Calculations on a neutral Ta monovacancy in trigonal TaWS2Se2 in #156 (periodic cell with 24 atoms) with r2SCAN+rVV10 yield an avg. 1NN radial relaxation around the defect (+ outward, − inward) of 0.043 angstrom and a largest displacement magnitude among host-lattice atoms of 0.158 angstrom.

With DFT (PBE), we obtain for a neutral In-on-Al antisite defect in rhombohedral In2GaAlO6 in #146 (periodic cell with 40 atoms) an avg. 1NN radial relaxation around the defect (+ outward, − inward) of 0.180 angstrom and a largest displacement magnitude among host-lattice atoms of 0.222 angstrom.

Calculations on a neutral Y monovacancy (next to 6 Te) in rhombohedral YTeF in #166 (periodic cell with 24 atoms) with DFT (PBEsol) yield an avg. 1NN radial relaxation around the defect (+ outward, − inward) of -0.133 angstrom and a largest displacement magnitude among host-lattice atoms of 0.145 angstrom.

With DFT (PBE), we obtain for a neutral Al vacancy (site 3 of 3) in In2Al3Sb5 in P1 (30-atom cell) an avg. 1NN radial relaxation around the defect (+ outward, − inward) of -0.305 angstrom and a largest displacement magnitude among host-lattice atoms of 0.706 angstrom.

Calculations on a neutral Te vacancy (site 4 of 4) in SnGe4SeTe4 in Cm (30-atom cell) with rev-vdW-DF2 (remark: doubtful: the result may have an error that comes from the set-up or the analysis) yield an avg. 1NN radial relaxation around the defect (+ outward, − inward) of -0.323 angstrom.

With r2SCAN meta-GGA, we obtain for a neutral Si vacancy (site 1 of 5) in Sn6GeSi5 in P1 (24-atom cell) an avg. 1NN radial relaxation around the defect (+ outward, − inward) of -0.468 angstrom and a largest displacement magnitude among host-lattice atoms of 2.055 angstrom.

Calculations on a neutral Ge-on-Si antisite defect in orthorhombic SnGe4Si in #44 (periodic cell with 30 atoms) with DFT (PBEsol) yield an avg. 1NN radial relaxation around the defect (+ outward, − inward) of 0.038 angstrom and a largest displacement magnitude among host-lattice atoms of 0.039 angstrom.

With r2SCAN+D3(BJ), we obtain for a neutral Se monovacancy (site 2 of 3) in trigonal Ga4TeSe3 in #156 (periodic cell with 32 atoms) an avg. 1NN radial relaxation around the defect (+ outward, − inward) of -0.143 angstrom and a largest displacement magnitude among host-lattice atoms of 0.145 angstrom.

Calculations on a neutral Pb monovacancy in cubic SnPb3Se4 in #221 (periodic cell with 32 atoms) with DFT (PBEsol) yield an avg. 1NN radial relaxation around the defect (+ outward, − inward) of -0.001 angstrom and a largest displacement magnitude among host-lattice atoms of 0.079 angstrom.

With PBE+D3(BJ), we obtain for a neutral Nb monovacancy in 1T-niobium disulfide ((0001)-oriented, in-plane biaxial strain of +1%, supercell size 27 atoms) an avg. 1NN radial relaxation around the defect (+ outward, − inward) of -0.026 angstrom and a largest displacement magnitude among host-lattice atoms of 0.118 angstrom.

Calculations on a neutral Al monovacancy (next to 8 Al and 4 Ti) in orthorhombic TiAl2 in #63 (periodic cell with 36 atoms) with DFT (PBEsol) yield an avg. 1NN radial relaxation around the defect (+ outward, − inward) of -0.016 angstrom and a largest displacement magnitude among host-lattice atoms of 0.084 angstrom.

Calculations on a neutral Si-on-Ti antisite defect (site 2 of 3) in orthorhombic TaTi3Si4 in #47 (periodic cell with 32 atoms) with r2SCAN meta-GGA yield an avg. 1NN radial relaxation around the defect (+ outward, − inward) of 0.039 angstrom and a largest displacement magnitude among host-lattice atoms of 0.304 angstrom.

With DFT (PBEsol), we obtain for a neutral In monovacancy in Zr2InC MAX phase (periodic cell with 32 atoms) an avg. 1NN radial relaxation around the defect (+ outward, − inward) of -0.003 angstrom and a largest displacement magnitude among host-lattice atoms of 0.027 angstrom.

With r2SCAN meta-GGA, we obtain for a neutral C-on-N antisite defect in rhombohedral HfTaCN in #160 (periodic cell with 28 atoms) an avg. 1NN radial relaxation around the defect (+ outward, − inward) of -0.042 angstrom and a largest displacement magnitude among host-lattice atoms of 0.062 angstrom.

Calculations on a neutral As monovacancy in orthorhombic InAl2P2As in #44 (periodic cell with 30 atoms) with DFT (PBEsol) yield an avg. 1NN radial relaxation around the defect (+ outward, − inward) of -0.225 angstrom and a largest displacement magnitude among host-lattice atoms of 0.541 angstrom.

Calculations on a neutral In-on-As antisite defect in zinc-blende indium arsenide in #216 (periodic cell with 32 atoms) with DFT (PBEsol) yield an avg. 1NN radial relaxation around the defect (+ outward, − inward) of 0.110 angstrom and a largest displacement magnitude among host-lattice atoms of 0.110 angstrom.

With DFT-LDA, we obtain for a neutral In monovacancy in pyrochlore indium germanate (periodic cell with 44 atoms) an avg. 1NN radial relaxation around the defect (+ outward, − inward) of 0.112 angstrom and a largest displacement magnitude among host-lattice atoms of 0.121 angstrom.

With DFT (PBEsol), we obtain for a neutral Si monovacancy (site 1 of 3) in trigonal SnSiC2 in #156 (periodic cell with 36 atoms) an avg. 1NN radial relaxation around the defect (+ outward, − inward) of 0.358 angstrom and a largest displacement magnitude among host-lattice atoms of 0.497 angstrom.

With r2SCAN meta-GGA, we obtain for a neutral Hf vacancy (site 1 of 3) in Hf5CN4 in R-3m (30-atom cell) an avg. 1NN radial relaxation around the defect (+ outward, − inward) of 0.117 angstrom and a largest displacement magnitude among host-lattice atoms of 0.125 angstrom.

Calculations on a neutral Ag monovacancy in orthorhombic AgAuO in #67 (periodic cell with 24 atoms) with DFT (PBEsol) yield an avg. 1NN radial relaxation around the defect (+ outward, − inward) of -0.388 angstrom and a largest displacement magnitude among host-lattice atoms of 0.393 angstrom.

With r2SCAN meta-GGA, we obtain for a neutral In monovacancy (site 5 of 6) in monoclinic In6PAs5 in #8 (periodic cell with 36 atoms) an avg. 1NN radial relaxation around the defect (+ outward, − inward) of -0.292 angstrom and a largest displacement magnitude among host-lattice atoms of 0.324 angstrom.

With DFT (PBEsol), we obtain for a neutral Sr-on-Ti antisite in cubic SrTiO3 in Pm-3m (40-atom cell) an avg. 1NN radial relaxation around the defect (+ outward, − inward) of 0.158 angstrom and a largest displacement magnitude among host-lattice atoms of 0.158 angstrom.

Calculations on a neutral Cu monovacancy (next to 8 Cu and 4 Ga) in tetragonal Cu6PtGa in #123 (periodic cell with 32 atoms) with DFT (PBE) yield an avg. 1NN radial relaxation around the defect (+ outward, − inward) of -0.025 angstrom and a largest displacement magnitude among host-lattice atoms of 0.042 angstrom.

Calculations on a neutral Si vacancy (next to 4 Si) in Si4Ge3Sn in P3m1 (32-atom cell) with DFT (PBE) yield an avg. 1NN radial relaxation around the defect (+ outward, − inward) of -0.029 angstrom and a largest displacement magnitude among host-lattice atoms of 0.433 angstrom.